DFT results

Q: What does PBE give for Pd3Ru3GeSi2 (space group P-6)?
A: The average DOS within approximately ±0.2 eV of the Fermi level is 0.890 states/eV per atom, the spin polarisation of the electronic states near the Fermi level is -1.45 % and the maximum local spin moment is 0.195 μ_B.

Task: estimate the PBE result for AuHgSn8 (space group C222) (-1.6% [100] uniaxial strain).
Answer: a 6.646 Å, lattice parameter b 12.12 Å, length of lattice vector c 6.747 Å, theoretical density 8.232 g/cm^3, average nearest-neighbor distance ⟨dNN⟩ 2.930 Å and minimum distance from Hg to its nearest neighbors 3.015 Å

Q: What does CHGNet 0.3.0 (machine-learned potential) give for Pb2TiMnO6 (space group P4/mmm) (-1.6% [110] uniaxial strain)?
A: The E_strained − E_unstrained is 1.659 meV/atom and the tension-positive uniaxial stress is -2.759 GPa.

Q: What does MACE-MPA-0 (machine-learned potential) give for In3Al2As2Sb3 (space group Imm2) (under biaxial strain of -2.25% in the (001) plane, other dimensions fixed)?
A: The E_strained − E_unstrained is 11.04 meV/atom and the mean in-plane stress (negative in compression) is -2.691 GPa.

Task: estimate the PET-OMat-S (machine-learned potential) result for ZrTiNi2Si4 (space group Pm) (+1.5% biaxial strain in the (010) plane).
Answer: E_strained − E_unstrained 4.017 meV/atom and mean in-plane stress (negative in compression) 3.021 GPa

Q: What does SCAN give for CaFeO2 (space group P4/mmm)?
A: The net magnetization is 0.90 μB per atom.

Task: estimate the MACE-MPA-0 (machine-learned potential) result for AgCuAsS3 (space group Cc).
Answer: E_f -0.15 eV/atom

Task: estimate the MS2 result for AgBi2S3Br (space group P21/m) (+2.4% uniaxial strain along [100]).
Answer: calculated energy band gap 0.76 eV

Q: What does WC give for CuNi2O4 (space group Fd-3m) (+1.6% biaxial strain in the (001) plane)?
A: The maximum local spin moment is 0.344 μ_B.

Q: What does PBEsol give for Ti3Al4 (space group C2/m)?
A: The E_f is -0.27 eV/atom.

Q: What does PBE give for Li4RuIrO6 (space group C2) (biaxial ε∥ = +2.4%, (010) plane)?
A: The longest O bond length in the first coordination shell is 2.283 Å and the relative change in the (010) interplanar spacing is -1.429 %.

Task: estimate the PBE result for Y3NiAlS7 (space group P63) (under biaxial strain of +2% in the (0001) plane, other dimensions fixed) (remark: not the ground state; doubtful).
Answer: minimum distance from Ni to its nearest neighbors 2.437 Å and longest Ni bond length in the first coordination shell 2.464 Å

Task: estimate the PBE result for CsLaZr2O6 (space group Amm2).
Answer: a 8.403 Å, lattice parameter b 5.941 Å, length of lattice vector c 5.999 Å, theoretical density 6.102 g/cm^3, average nearest-neighbor distance ⟨dNN⟩ 2.213 Å and minimum distance from Cs to its nearest neighbors 2.971 Å

Q: What does PBE give for θ-Al2Cu (space group I4/mcm)?
A: The average DOS within approximately ±0.4 eV of the Fermi level is 0.342 states/eV per atom, the unscreened plasma energy averaged over polarisation directions is 8.871 eV, the bare in-plane plasma frequency ωp,ab is 8.693 eV, the Drude plasma frequency for light polarized along c is 9.217 eV, the direction-averaged resistivity scaling figure of merit (ρ0λ) is 7.435 10⁻¹⁶ Ω m² and the product of resistivity and electron mean free path in the ab plane is 7.876 10⁻¹⁶ Ω m².

Q: What does EAM (force field) give for TiTaW2Mo4 (space group P4/mmm)?
A: The volume per atom is 16.2 Å^3/atom.

Q: What does PBE+D3(BJ) give for 1T-TaSe2 (biaxial ε∥ = -1.5%, (0001) plane)?
A: The average DOS within approximately ±0.2 eV of the Fermi level is 0.456 states/eV per atom, the average electron speed at the Fermi level is 6.205 10⁵ m/s, the E_strained − E_unstrained is 5.396 meV/atom and the mean in-plane stress (negative in compression) is -2.570 GPa.